Relaxed structures from a DFT study of one added water molecule (whole or as two hydroxyls) in amorphous In-Zn oxide (In:Zn = 5:1)

They can include metastable forms and reference structures, such as a clean host or a free molecule. Learned potentials proposed many of the starting structures, and made any amorphous part.

A periodic cell (H2In60O103Zn12), relaxed in r2SCAN:
177
Lattice="13.2377 0 0 0 13.2377 0 0 0 13.2377" pbc="T T T"
O 5.015 6.292 0.011
In 3.183 12.87 0.031
O 12.123 4.211 0.124
O 0.433 9.5 0.086
O 9.476 0.892 0.246
In 2.825 5.06 0.349
O 11.31 7.255 0.304
In 5.62 8.269 0.309
H 10.8 3.635 0.43
O 5.02 11.974 0.395
O 12.323 0.87 0.51
O 6.798 1.808 0.685
H 9.834 2.248 0.685
In 13.034 6.109 0.656
O 9.906 3.285 0.804
O 3.661 9.106 0.825
In 7.558 13.137 0.82
O 3.592 1.382 0.987
In 0.056 2.631 1.006
In 8.918 7.109 1.056
In 11.671 9.301 1.061
Zn 0.802 11.272 1.064
O 9.127 11.601 1.16
O 4.403 3.902 1.289
O 7.448 4.454 1.315
In 10.831 12.95 1.336
O 1.78 6.544 1.424
O 1.706 3.692 1.757
In 5.686 5.445 1.832
O 12.192 11.348 1.814
O 6.229 9.52 1.861
O 9.475 8.944 2.022
O 2.521 11.726 2.038
In 4.657 10.988 2.215
O 7.133 7.004 2.299
In 2.846 8.061 2.453
O 6.743 12.015 2.499
In 7.22 2.84 2.613
In 3.5 2.513 2.683
In 8.118 10.455 2.702
O 12.239 2.886 2.794
O 12.688 5.775 2.762
O 9.767 6.224 2.789
O 8.077 0.959 3.078
In 10.895 4.494 3.1
O 4.354 6.68 3.068
O 12.049 9.011 3.077
O 11.087 0.178 3.364
O 5.431 1.927 3.543
In 1.201 4.655 3.52
In 5.861 8.248 3.554
O 9.036 3.535 3.755
O 6.297 4.548 3.773
O 1.532 8.821 3.826
O 4.134 9.438 3.75
O 2.082 1.373 3.852
In 8.011 5.734 3.92
In 10.199 8.421 3.913
In 13.183 7.519 4.05
In 11.847 11.381 3.954
In 2.442 12.533 3.995
In 6.379 0.119 4.085
In 12.958 1.422 4.099
O 4.594 12.173 4.096
In 9.675 1.516 4.246
O 3.256 4.026 4.247
O 9.763 10.623 4.255
O 0.246 12.713 4.532
O 7.066 9.728 4.639
O 1.252 6.161 4.876
O 0.555 3.259 5.044
In 4.584 5.613 5.006
O 6.309 6.941 5.134
O 10.987 4.921 5.167
O 8.979 7.239 5.16
Zn 5.426 2.681 5.359
O 11.656 7.949 5.435
Zn 5.514 10.926 5.362
O 11.395 2.038 5.457
In 2.765 9.314 5.489
O 2.236 11.336 5.678
In 2.403 2.649 5.792
O 9.425 0.194 5.892
O 7.23 2.05 5.922
O 6.943 12.303 5.929
O 12.058 11.012 6.06
In 8.984 11.363 6.112
O 3.543 7.163 6.247
In 7.502 8.311 6.224
O 4.106 1.587 6.276
In 12.276 3.836 6.314
In 10.504 6.421 6.448
O 5.549 4.331 6.454
O 4.626 9.899 6.69
In 0.575 12.199 6.704
O 1.068 8.495 6.841
In 1.671 6.175 6.91
In 7.767 3.712 7.013
O 1.376 1.07 7.119
O 2.629 4.305 7.134
In 12.289 9.236 7.052
O 8.984 9.518 7.085
In 10.7 1.192 7.236
O 12.784 5.599 7.269
In 7.681 0.589 7.353
O 8.804 5.453 7.402
Zn 4.779 8.005 7.476
Zn 3.278 0.72 7.765
O 11.12 7.646 8.021
O 6.622 7.751 8.017
O 12.213 0.041 8.065
O 9.099 2.291 8.072
O 11.826 2.865 8.135
In 4.44 3.982 8.236
O 9.044 12.274 8.19
O 1.084 10.954 8.334
Zn 4.537 10.805 8.464
In 0.255 1.781 8.81
In 1.808 8.935 8.774
O 6.734 4.053 8.852
In 7.453 6.058 8.947
O 3.544 12.451 8.901
O 1.312 6.801 9.01
O 3.872 8.913 9.016
In 9.727 8.969 8.969
O 11.486 10.089 9.028
O 3.925 2.157 9.147
In 12.456 6.395 9.155
O 6.852 0.835 9.344
In 11.144 12.105 9.419
Zn 10.445 3.194 9.622
O 4.118 5.543 9.587
O 5.887 11.533 9.743
Zn 4.943 0.387 9.838
O 1.144 3.586 9.851
O 9.017 7.229 9.987
In 7.886 12.153 10.017
Zn 7.25 2.619 10.107
O 1.354 0.661 10.192
In 1.779 11.791 10.175
O 11.399 4.944 10.345
Zn 4.535 7.68 10.403
O 8.541 10.023 10.401
In 2.256 5.622 10.517
O 6.291 6.633 10.609
O 1.218 9.602 10.626
O 12 7.725 10.719
O 11.792 1.906 10.794
O 12.723 11.898 10.807
In 2.642 2.298 10.885
O 9.771 12.692 10.853
O 9.027 2.859 11.006
In 7.464 8.286 11.025
In 12.485 9.76 11.205
In 12.915 3.766 11.419
Zn 5.238 5.15 11.417
O 2.995 7.364 11.527
O 4.179 0.909 11.62
Zn 10.01 1.215 11.643
In 10.533 6.554 11.567
O 5.568 9.079 11.615
O 3.248 11.059 11.599
O 6.339 3.521 11.698
In 5.348 11.158 11.742
In 13.152 0.465 11.882
O 3.517 4.043 11.861
O 0.973 5.396 12.197
O 7.359 11.951 12.173
O 1.011 2.316 12.373
In 2.364 9.174 12.366
O 10.895 10.007 12.502
In 8.946 10.573 12.542
O 8.926 5.854 12.591
In 8.2 3.854 12.748
O 1.271 12.408 12.788
In 5.012 2.397 13.016
O 7.986 8.626 12.988

A periodic cell (H2In60O103Zn12), relaxed in HSE06:
177
Lattice="13.2377 0 0 0 13.2377 0 0 0 13.2377" pbc="T T T"
In 3.185 12.901 0.047
O 12.133 4.185 0.121
O 0.437 9.535 0.071
O 9.499 0.86 0.242
O 11.352 7.248 0.266
In 5.549 8.264 0.306
H 10.782 3.615 0.41
In 2.758 4.94 0.382
O 4.958 11.917 0.383
O 12.349 0.811 0.517
H 9.826 2.237 0.646
O 6.775 1.76 0.718
O 9.889 3.264 0.748
In 13.019 6.068 0.684
O 3.604 9.07 0.824
In 7.595 13.13 0.81
O 3.632 1.377 1.019
In 0.02 2.599 1.011
In 11.711 9.288 1.039
In 8.913 7.121 1.066
Zn 0.796 11.292 1.079
O 9.14 11.588 1.165
O 4.389 3.898 1.31
O 7.419 4.412 1.293
In 10.842 12.924 1.343
O 1.775 6.455 1.463
O 1.681 3.619 1.788
In 5.686 5.434 1.816
O 6.194 9.501 1.837
O 12.192 11.321 1.894
O 9.434 8.936 2.064
O 2.509 11.739 2.056
In 4.625 10.965 2.209
O 7.124 6.993 2.278
In 2.836 8.007 2.447
O 6.744 12 2.459
In 7.232 2.828 2.615
In 3.528 2.496 2.715
O 9.747 6.16 2.744
In 8.101 10.447 2.689
O 12.203 2.85 2.786
O 12.692 5.709 2.772
O 12.045 8.836 2.988
O 8.07 0.951 3.1
In 10.896 4.476 3.137
O 4.364 6.668 3.058
O 11.065 0.194 3.36
In 1.226 4.647 3.522
In 5.853 8.242 3.53
O 5.451 1.93 3.577
O 9.054 3.501 3.744
O 4.123 9.418 3.732
O 6.32 4.552 3.761
O 1.537 8.741 3.83
O 2.116 1.378 3.88
In 8.008 5.751 3.883
In 10.219 8.481 3.925
In 6.367 0.096 4.036
In 11.817 11.491 4.007
In 2.442 12.551 3.992
In 12.953 1.463 4.126
In 13.17 7.464 4.05
O 4.59 12.161 4.066
O 3.259 4.035 4.248
In 9.664 1.509 4.261
O 9.775 10.647 4.276
O 7.061 9.723 4.614
O 0.236 12.779 4.562
O 1.202 6.116 4.908
In 4.611 5.609 4.999
O 0.557 3.259 5.051
O 6.32 6.947 5.097
O 8.997 7.249 5.115
O 10.994 4.935 5.19
Zn 5.512 10.926 5.348
Zn 5.454 2.669 5.402
O 11.661 7.97 5.428
O 11.383 2.072 5.458
In 2.75 9.314 5.462
O 2.204 11.323 5.628
In 2.409 2.665 5.796
O 9.451 0.193 5.912
O 6.939 12.327 5.889
O 7.255 2.078 5.986
O 12.121 11.01 6.05
In 8.93 11.371 6.114
O 3.535 7.15 6.225
In 7.518 8.3 6.184
O 4.096 1.616 6.295
In 12.295 3.863 6.325
In 10.491 6.446 6.433
O 5.532 4.345 6.47
O 4.591 9.924 6.67
In 0.6 12.206 6.708
In 1.675 6.178 6.92
O 1.071 8.509 6.864
In 12.293 9.236 7.037
O 1.373 1.072 7.137
In 7.793 3.722 7.06
O 2.611 4.306 7.148
O 8.97 9.515 7.068
In 10.716 1.226 7.23
O 12.793 5.612 7.287
In 7.693 0.593 7.366
O 8.791 5.483 7.379
Zn 4.766 8.035 7.437
Zn 3.27 0.758 7.79
O 6.61 7.747 7.948
O 11.115 7.661 7.999
O 12.194 0.056 8.068
O 9.133 2.302 8.094
O 11.859 2.875 8.13
In 4.419 3.995 8.237
O 8.952 12.246 8.167
O 1.131 10.982 8.334
Zn 4.529 10.819 8.466
In 0.262 1.784 8.822
In 1.81 8.944 8.78
O 6.753 4.089 8.864
In 7.441 6.097 8.919
O 3.566 12.478 8.905
O 1.308 6.805 9.025
O 3.868 8.92 8.995
In 9.72 8.981 8.954
O 11.467 10.114 8.994
In 12.451 6.424 9.15
O 3.929 2.182 9.165
O 6.856 0.844 9.348
In 11.16 12.116 9.418
Zn 10.469 3.199 9.635
O 4.107 5.51 9.626
O 5.887 11.533 9.765
Zn 4.95 0.408 9.853
O 1.146 3.565 9.87
O 9.01 7.239 9.966
In 7.878 12.137 10.019
Zn 7.255 2.636 10.113
O 1.359 0.663 10.199
In 1.798 11.804 10.165
O 11.43 4.97 10.36
Zn 4.552 7.728 10.404
O 8.554 10.011 10.411
In 2.262 5.665 10.549
O 6.288 6.668 10.577
O 1.187 9.605 10.609
O 11.951 7.77 10.681
O 11.805 1.917 10.809
O 12.722 11.908 10.806
O 9.761 12.726 10.788
In 2.644 2.309 10.893
O 9.032 2.878 11.013
In 7.495 8.267 11.062
In 12.473 9.78 11.197
In 12.932 3.762 11.424
Zn 5.238 5.162 11.424
O 2.999 7.416 11.505
O 3.248 11.028 11.547
O 4.173 0.929 11.641
Zn 10.005 1.221 11.634
In 10.543 6.566 11.561
O 5.606 9.086 11.639
O 6.344 3.527 11.719
In 5.343 11.15 11.743
In 13.174 0.462 11.882
O 3.512 4.023 11.895
O 0.982 5.391 12.21
O 7.369 11.936 12.186
In 2.343 9.204 12.345
O 1.01 2.311 12.393
O 10.92 10.058 12.526
O 8.935 5.885 12.589
In 8.953 10.559 12.552
In 8.208 3.901 12.727
O 1.298 12.412 12.789
In 5.029 2.398 13.035
O 8.055 8.635 12.988
O 5.063 6.29 13.234

A periodic cell (In60O102Zn12), relaxed in r2SCAN:
174
Lattice="13.2377 0 0 0 13.2377 0 0 0 13.2377" pbc="T T T"
O 8.739 1.435 0.034
In 3.05 5.437 0.007
O 0.349 8.556 0.031
O 11.518 1.12 0.096
O 1.03 12.445 0.168
In 3.079 12.79 0.174
In 13.12 6.389 0.35
O 11.058 7.137 0.264
In 5.704 8.232 0.356
O 5.003 11.937 0.48
In 7.064 13.014 0.639
O 3.639 8.848 0.77
O 3.279 1.438 0.941
In 8.909 7.147 0.913
O 6.161 1.548 1.012
In 12.481 2.928 0.959
In 11.692 9.087 1.149
O 9.003 11.915 1.066
O 4.184 3.949 1.306
O 7.498 4.158 1.27
In 10.014 0.581 1.472
O 1.903 6.252 1.572
In 5.749 5.333 1.683
O 6.914 7.108 1.795
O 6.288 9.672 1.841
Zn 0.849 11.41 1.757
O 12.847 5.041 1.988
O 9.517 9.028 2.028
O 0.795 2.641 2.339
O 2.706 11.767 2.305
O 12.487 10.669 2.376
In 4.807 11.084 2.446
O 10.825 2.968 2.454
In 2.88 7.954 2.501
In 6.984 2.688 2.587
In 3.514 2.372 2.717
O 9.344 6.12 2.686
In 8.194 10.584 2.652
O 6.805 12.162 2.661
O 11.91 7.73 2.802
In 11.01 5.023 2.881
O 4.459 6.665 3.019
O 8.324 1.163 3.108
O 11.235 0.35 3.151
In 1.314 4.648 3.224
In 5.973 8.222 3.438
O 6.262 4.517 3.605
O 5.391 1.794 3.71
O 4.222 9.39 3.745
O 1.61 8.959 3.776
In 0.019 1.524 3.914
In 10.264 8.531 3.912
In 11.736 11.734 4.017
O 3.223 4.016 4.125
O 2.39 1.305 4.199
In 9.894 1.954 4.199
In 8.012 5.583 4.18
O 9.816 10.711 4.2
In 0.058 7.761 4.32
In 2.668 12.517 4.29
In 6.659 0.16 4.367
O 4.791 12.159 4.393
O 7.144 9.652 4.564
O 0.296 12.799 4.576
O 1.24 6.151 4.672
O 8.773 3.718 4.839
O 0.632 3.364 4.943
O 11.319 5.249 4.912
In 4.648 5.573 4.883
O 6.476 6.877 4.995
O 9.135 7.278 5.137
O 11.631 2.072 5.323
Zn 5.382 2.621 5.447
O 11.71 8.375 5.489
In 2.893 9.311 5.484
Zn 5.784 10.852 5.516
O 9.582 0.252 5.789
O 2.199 11.279 5.844
In 2.381 2.729 5.854
O 7.048 1.748 6
O 3.622 7.145 6.139
O 7.226 12.136 6.057
In 12.329 3.921 6.164
In 7.613 8.313 6.164
O 11.805 11.242 6.165
In 9.355 11.398 6.217
O 5.589 4.343 6.348
In 10.653 6.53 6.422
O 4.096 1.925 6.722
O 1.147 8.422 6.726
O 4.686 9.86 6.73
In 0.526 12.275 6.74
In 7.94 3.624 6.801
In 1.697 6.192 6.755
In 10.881 1.179 7.1
O 9.042 9.536 7.098
O 1.365 1.049 7.217
O 2.615 4.367 7.162
O 12.757 5.696 7.152
In 12.362 9.487 7.226
O 8.957 5.455 7.33
In 7.849 0.525 7.439
Zn 4.825 7.935 7.463
O 9.207 2.235 7.937
O 11.932 2.864 7.949
O 6.676 7.675 7.884
Zn 3.19 0.723 7.977
O 11.239 7.767 8.02
In 4.492 3.757 8.142
O 0.738 10.706 8.247
O 12.226 13.216 8.154
O 9.203 12.297 8.32
Zn 4.462 10.758 8.473
O 6.837 3.954 8.688
In 1.807 8.807 8.735
In 7.545 5.991 8.83
In 0.176 1.691 8.926
O 1.328 6.715 8.941
O 3.251 12.242 8.869
O 3.86 8.792 9.034
In 9.697 8.917 8.983
In 12.446 6.384 9.108
O 11.396 10.096 9.255
O 6.916 0.757 9.391
O 3.922 2.031 9.359
Zn 10.462 3.123 9.428
O 4.181 5.313 9.545
In 11.138 12.151 9.61
O 5.702 11.607 9.79
O 1.176 3.474 9.864
O 9.022 7.166 9.948
Zn 4.962 0.37 9.962
Zn 7.319 2.591 10.033
In 7.828 12.087 10.048
O 11.397 4.826 10.068
In 1.624 11.664 10.166
In 2.254 5.388 10.321
O 1.29 0.55 10.373
O 8.491 10.006 10.38
O 11.809 1.782 10.526
O 6.308 6.594 10.47
Zn 4.546 7.563 10.45
O 1.189 9.484 10.618
O 11.979 7.473 10.823
O 9.107 2.853 10.867
In 2.523 2.16 11.047
O 12.787 11.8 10.951
In 7.513 8.197 11.051
O 9.722 12.581 11.098
Zn 5.376 4.981 11.217
In 12.396 9.52 11.203
In 12.841 3.69 11.31
O 2.982 7.114 11.547
In 10.555 6.083 11.637
O 5.543 8.99 11.633
O 4.088 0.742 11.731
Zn 10.057 1.246 11.725
O 6.35 3.335 11.687
O 3.519 3.896 11.833
O 3.038 11.035 11.811
In 5.184 11.053 11.777
In 13.082 0.367 12.121
O 1.012 5.317 12.124
O 7.214 11.816 12.121
In 2.293 8.968 12.382
O 0.702 2.305 12.51
O 8.748 5.687 12.526
In 9.091 10.72 12.493
In 8.265 3.573 12.712
O 11.031 10.057 12.656
O 11.644 4.404 12.854
O 8.094 8.736 12.936
In 4.796 2.44 13.003
O 5.084 6.17 13.071
